- Ta2Ba3LiO9 (space group P-3m1), neutral boron interstitial defect (B_i), 30-atom cell, from the pure elements: SevenNet-0 (machine-learned potential) E_f -4.04 eV